Calculations on MnFe2Co4Pt2 (#156) (-2% biaxial strain in the (0001) plane) with GGA-PBEsol yield a length of lattice vector a of 2.564 Å, a c lattice constant of 18.60 Å, a ρ of 12.43 g/cm^3, an average nearest-neighbour interatomic distance of 2.465 Å, a shortest Fe–X distance (X in the first shell) of 2.451 Å and a d_max from Fe to its first coordination shell of 2.666 Å.
Calculations on Mg3Y3ZnSi2 (#189) with GGA-PBEsol yield a density of states within about 0.2 eV of the Fermi energy of 0.500 states/eV per atom, a GH of 54.46 GPa, an E_Hill of 130.6 GPa, an elastic stiffness constant C11 of 132.7 GPa, an elastic stiffness constant C12 of 29.47 GPa and an elastic stiffness constant C13 of 51.71 GPa.